DFT results

Mn5Co2Rh2Au4Si (Cmmm) was studied in r²SCAN, where its mass per unit volume equals 11.63 g/cm³, its cohesive energy E_c equals 4.25 eV/atom and its DOS at E_F equals 0.249 per eV per atom.
Within r²SCAN, orthorhombic Er2TiTa2Si4 (Pnma, No. 62) is found to have a mass per unit volume of 9.02 g/cm³, an energy relative to competing phases of 19 meV atom⁻¹ and a DOS at E_F of 0.51 per eV per atom.
triclinic Zn15PtHf16O48 (P1, No. 1) was studied in HSE, where its calculated band gap with SOC equals 3.53 eV, its mass per unit volume equals 8.53 g/cm³ and its energy relative to competing phases equals 94 meV atom⁻¹.
Within r2SCAN+rVV10, orthorhombic Ag2GeSe2S (Cmc21, No. 36) is found to have a total magnetic moment per atom of 0.00 μ_B/atom.
The (20-21) surface of Ta4CN3 (P63/mmc) was studied in GGA-PBEsol, where its surface energy γ equals 2.97 J m-2.
tetragonal Sr2[B(OH)4](PO4) (I-4, No. 82) was studied in HSE, where its calculated bandgap equals 7.51 eV.
triclinic LiMg15Al2Te18 (P-1, No. 2) was studied in r²SCAN, where its bulk modulus equals 32 GPa.
Cu3ScAl2O6 (P63/mcm) was studied in r²SCAN, where its E_form equals -2.35 eV/atom.
Within r²SCAN, Ag2Ru2O7 (C2/c) is found to have an E_form of -0.74 eV/atom.
Within r2SCAN+U, monoclinic Mn8Sb16O33 (Pm, No. 6) is found to have an E_form of -1.65 eV/atom.
monoclinic Ba5Bi2Te2 (P21/c, No. 14) was studied in HSE, where its calculated smallest direct gap equals 1.45 eV and its calculated band gap with SOC equals 1.13 eV.
The (001) surface of LiCa2IBr2ClF (P-1) was studied in r2SCAN+rVV10, where its surface energy γ equals 0.07 J m-2.